First-principles data

crystal, space group, system, method, result
Pb3Zr5, "P6_3/mcm, #193", -, r2SCAN+rVV10, magnetic moment 0.00 μ_B/atom
Ba2Gd5Bi2Te5, I4/mmm, (001) surface, r²SCAN, surface energy γ 0.27 J/m²